Relaxed structures from a DFT study of the aqueous cleavage of the Al-O bond of Al(OH)2(H2O)-OAl(OH)2(H2O) (a cluster model of Al2O3) by Cl⁻; 3 further explicit waters

They can include metastable forms and fragments. Learned potentials proposed many of the starting structures.

An intermediate (2 Al, 1 Cl, 14 H and 10 O atoms, charge -1, singlet), relaxed in B3LYP-D4 in a continuum of water:
27
pbc="F F F"
O -0.71 0.427 -2.015
Al -1.811 0.409 -0.629
O -3.193 1.464 -0.756
O -2.295 -1.183 -0.077
O -0.671 0.988 0.663
Al 1.116 0.721 1.059
O 1.493 -0.689 2.063
O 1.33 -0.352 -0.539
O 2.232 1.922 0.383
Cl 0.721 2.106 3.029
O 0.992 2.692 -2.008
O 1.261 -3.021 -0.385
O -0.541 -2.512 1.575
H -0.963 -0.009 -2.84
H -3.064 2.331 -1.163
H -2.877 -1.726 -0.625
H 0.687 -0.124 -1.269
H 1.539 -0.489 3.007
H 1.332 -1.35 -0.475
H -1.072 1.542 1.353
H 2.348 2.702 0.943
H 0.353 1.953 -2.101
H 1.472 2.474 -1.174
H 0.546 -3.025 0.305
H 0.854 -3.396 -1.181
H -1.199 -2.028 1.016
H 0.122 -1.83 1.842

The products' complex (2 Al, 1 Cl, 14 H and 10 O atoms, charge -1, singlet), relaxed in B3LYP-D4 in a continuum of water:
27
pbc="F F F"
O -1.198 -1.139 -2.613
Al -0.646 -1.991 -1.161
O -1.57 -1.308 0.196
O -0.738 -3.734 -1.316
O 1.006 -1.548 -0.681
Al 0.489 1.849 1.396
O 1.961 1.161 2.108
O 0.913 1.064 -0.301
O 0.372 3.428 0.617
Cl -0.244 2.73 3.531
O 1.802 -1.599 1.973
O -0.742 1.487 -2.334
O -1.04 0.784 1.463
H -0.95 -1.506 -3.473
H -1.241 -0.09 0.917
H -1.498 -4.106 -1.783
H 1.032 0.071 -0.39
H 2.079 1.384 3.041
H 0.321 1.316 -1.068
H 1.734 -1.811 -1.26
H 0.103 4.142 1.21
H 1.885 -0.621 2.08
H 1.503 -1.69 1.04
H -2.531 -1.418 0.185
H -0.321 1.84 -3.132
H -1.553 0.779 2.286
H -0.927 0.525 -2.532
